Calculated properties

Formula & Space group & System & Theory & Remark & Result \\
\hline
HfZr3O8 & P-4m2 & neutral Hf vacancy, 48-atom cell & revPBE & - & cell spin magnetic moment 4 μB; highest spin magnetic moment among all atomic sites 0.682 μB \\
Sc$_5$InN$_6$ & C2/m & neutral native N interstitial, 24 atoms per supercell & DFT-PBE & doubtful & cell spin magnetic moment 0.499 μB; highest spin magnetic moment among all atomic sites 0.117 μB \\
In$_3$GaSe$_4$ & P3m1 & P dopant on a Se site (site 1 of 4), site fraction 1/16 & PBE+D3 & doubtful & cell spin magnetic moment 0.164 μB; highest spin magnetic moment among all atomic sites 0.042 μB \\
Rb$_2$GeS$_3$ & C2/m & Br dopant on a S site (site 1 of 3), 16.7% Br doping & DFT-PBEsol & - & cell spin magnetic moment 1 μB; highest spin magnetic moment among all atomic sites 0.162 μB \\
ThHf$_2$O$_6$ & P-31m & N dopant on an O site, 5.56% N doping & DFT-r2SCAN & - & cell spin magnetic moment 1 μB; highest spin magnetic moment among all atomic sites 0.658 μB \\
AgP$_2$BiS$_6$ & - & Si dopant on a P site (site 1 of 2) in a sheet, site fraction 1/6 & DFT-PBEsol & doubtful & cell spin magnetic moment 0.454 μB; highest spin magnetic moment among all atomic sites 0.031 μB \\
Al$_3$PAsSb & P3m1 & neutral missing Sb atom, 24 atoms per supercell & PBEsol+D3 & doubtful & cell spin magnetic moment 0.960 μB \\
alpha-Si3N4 & P31c & S substituting for N (site 3 of 4), 1 in 16 & DFT-PBEsol & - & cell spin magnetic moment 1 μB; highest spin magnetic moment among all atomic sites 0.541 μB \\
K$_2$Pb$_2$PSb & P3m1 & Ge dopant on a P site, site fraction 1/4 & PBEsol0 & doubtful: the moment doesn't fit the electron count, so bands are partly filled on this k-mesh & cell spin magnetic moment 0.503 μB; highest spin magnetic moment among all atomic sites 0.126 μB \\
Sc$_2$AlN$_3$ & Immm & neutral missing Sc atom, 30 atoms per supercell & DFT (LDA) & doubtful & cell spin magnetic moment 0.000 μB; highest spin magnetic moment among all atomic sites 0.000 μB \\
TiSiC2 & P3m1 & As substituting for C (site 6 of 6), 1 in 24 & DFT-PBE & doubtful & cell spin magnetic moment 0.000 μB; highest spin magnetic moment among all atomic sites 0.000 μB \\
Ca$_3$PI$_3$ & I4$_1$32 & neutral Cu interstitial, 28 atoms per supercell & BLYP & doubtful & cell spin magnetic moment 0.004 μB; highest spin magnetic moment among all atomic sites 0.000 μB \\
ferroelectric LiNbO$_3$ & - & neutral antisite Nb on the Li sublattice, 40 atoms per supercell & DFT-PBEsol & - & cell spin magnetic moment 1.981 μB; highest spin magnetic moment among all atomic sites 0.772 μB \\
HfZrS$_2$Se$_2$ & P3m1 & In dopant on a Hf site, 25% In doping, +2.4% biaxial strain in the (0001) plane & r2SCAN+D3(BJ)-ATM & doubtful & cell spin magnetic moment 0.312 μB; highest spin magnetic moment among all atomic sites 0.055 μB \\
Sc$_3$InN$_4$ & Pm-3m & neutral missing Sc atom, 32 atoms per supercell & DFT-r2SCAN & doubtful: the moment doesn't fit the electron count, so bands are partly filled on this k-mesh & cell spin magnetic moment 2.112 μB; highest spin magnetic moment among all atomic sites 0.212 μB \\
Zn$_6$SSe$_5$ & P1 & neutral missing Zn atom (site 4 of 6), 24 atoms per supercell & DFT-PBEsol & doubtful: the moment doesn't fit the electron count, so bands are partly filled on this k-mesh & cell spin magnetic moment 0.500 μB; highest spin magnetic moment among all atomic sites 0.088 μB \\
shandite-type Co$_3$InSnS$_2$ & - & neutral antisite S on the In sublattice, 28 atoms per supercell & DFT-PBEsol & doubtful: the moment doesn't fit the electron count, so bands are partly filled on this k-mesh & cell spin magnetic moment 1.899 μB; highest spin magnetic moment among all atomic sites 0.173 μB \\
Na$_2$BiNbO$_6$ & R3 & neutral missing Na atom (site 1 of 2), 30 atoms per supercell & LAK & - & cell spin magnetic moment 0.999 μB; highest spin magnetic moment among all atomic sites 0.097 μB \\
In4Ga2P3As3 & Cm & neutral P-on-Ga antisite (next to 1 As and 3 P), 36-atom cell & r2SCAN+D4 & - & cell spin magnetic moment 0.000 μB; highest spin magnetic moment among all atomic sites 0.000 μB \\
GaP & R-3m & neutral missing P atom, 28 atoms per supercell & RPBE & doubtful & cell spin magnetic moment 0.392 μB; highest spin magnetic moment among all atomic sites 0.047 μB \\
Sr$_2$ZnMoO$_6$ & I4/m & Ta dopant on a Mo site, site fraction 1/4 & DFT-r2SCAN & doubtful & cell spin magnetic moment 1 μB \\
WSSe & P-6m2 & V substituting for W (next to 6 Se), 1 in 12 & DFT-PBEsol & doubtful & cell spin magnetic moment 0.362 μB; highest spin magnetic moment among all atomic sites 0.191 μB \\
Ba$_2$SrTi$_3$O$_9$ & P4mm & neutral missing Ba atom (site 1 of 2), 30 atoms per supercell & DFT-PBEsol & doubtful: the moment doesn't fit the electron count, so bands are partly filled on this k-mesh & cell spin magnetic moment 1.009 μB; highest spin magnetic moment among all atomic sites 0.087 μB \\
PbZnS$_2$ & P6$_3$mc & neutral antisite Pb on the S sublattice (4-fold site), 32 atoms per supercell & rev-vdW-DF2 & doubtful & cell spin magnetic moment 0.220 μB; highest spin magnetic moment among all atomic sites 0.058 μB \\
tetragonal SrC$_2$ & I4/mmm & La dopant on a Sr site, site fraction 1/8 & r2SCAN+rVV10 & doubtful: the moment doesn't fit the electron count, so bands are partly filled on this k-mesh & cell spin magnetic moment 0.554 μB; highest spin magnetic moment among all atomic sites 0.033 μB \\
HgZnSeTe & R3m & Cu dopant on a Zn site, site fraction 1/7 & DFT-PBEsol & doubtful & cell spin magnetic moment 0.424 μB; highest spin magnetic moment among all atomic sites 0.072 μB \\
BaFe$_2$S$_4$ & P6$_3$ & Co dopant on a Fe site, site fraction 1/8 & DFT-PBEsol & - & cell spin magnetic moment 1 μB; highest spin magnetic moment among all atomic sites 2.648 μB \\
M'-YTaO$_4$ & - & neutral H interstitial, 24 atoms per supercell & RPBE & - & cell spin magnetic moment 1 μB; highest spin magnetic moment among all atomic sites 0.438 μB \\
Mg2CdZn2O5 & Cm & neutral Mg vacancy (site 2 of 2), 30-atom cell & DFT-r2SCAN & - & cell spin magnetic moment 2 μB; highest spin magnetic moment among all atomic sites 0.321 μB \\
CaLaAlO$_4$ & I4mm & neutral missing Ca atom, 35 atoms per supercell & rSCAN & doubtful & cell spin magnetic moment 2 μB \\
naquite (FeSi) & - & Mn dopant on a Fe site, 25% Mn doping & DFT-PBEsol & - & cell spin magnetic moment 1 μB; highest spin magnetic moment among all atomic sites 0.576 μB \\
HfSnPtSe6 & P3m1 & neutral Sn-on-Se antisite (site 5 of 6), 36-atom cell & DFT-HSE06 & doubtful & cell spin magnetic moment 0.492 μB; highest spin magnetic moment among all atomic sites 0.044 μB \\